Crystal	Space group	System	Functional	V/N [Å³ per atom]
Sc6Zn2CO	Fm-3m	-	DFT-HSE06	17.4
SnPtS2Se2	C2/m, No. 12	+1.6% [001] uniaxial strain	PET-MAD-S 1.6+D3(BJ) (machine-learned potential)	23.1